Simulation summary

Within derived from the study of a defect (r2SCAN, against HSE06's band edges), and from the study of self-trapping (r2SCAN, with the carrier's self-interaction removed), interstitial H in Pb4Zr3TiO12 (I4mm) is found to have a ΔE for replacing h⁺ with H⁺ of -1.22 eV.
The point defect H$_{i}$ in Bi$_2$Si$_2$O$_7$ (C2/m) was studied in derived from the study of a defect (r2SCAN, against HSE06's band edges), and from the study of self-trapping (r2SCAN, with the carrier's self-interaction removed), where its ΔE for replacing h⁺ with H⁺ equals -1.28 eV.
Within derived from the study of a defect (r2SCAN, against HSE06's band edges), and from the study of self-trapping (r2SCAN, with the carrier's self-interaction removed), Sc$_2$Mo$_3$O$_{12}$ (R$\bar{3}$c) is found to have a ΔE for replacing h⁺ with H⁺ of -1.69 eV.
α-ZrW$_2$O$_8$ was studied in derived from the study of a defect (r2SCAN, against HSE06's band edges), and from the study of self-trapping (r2SCAN, with the carrier's self-interaction removed), where its ΔE for replacing h⁺ with H⁺ equals -1.67 eV.
Within derived from the study of a defect (r2SCAN, against HSE06's band edges), and from the study of self-trapping (r2SCAN, with the carrier's self-interaction removed), tetragonal Mg$_2$TiO$_4$ is found to have a ΔE for replacing h⁺ with H⁺ of -1.23 eV.
Within derived from the study of a defect (r2SCAN, against HSE06's band edges), and from the study of self-trapping (r2SCAN, with the carrier's self-interaction removed), interstitial H in TiSi5O12 (C2) is found to have a ΔE for replacing h⁺ with H⁺ of -1.75 eV.
Within derived from the study of a defect (r2SCAN, against HSE06's band edges), and from the study of self-trapping (r2SCAN, with the carrier's self-interaction removed), orthorhombic perovskite SrSnO$_3$ (Pnma) is found to have a ΔE for replacing h⁺ with H⁺ of -1.22 eV.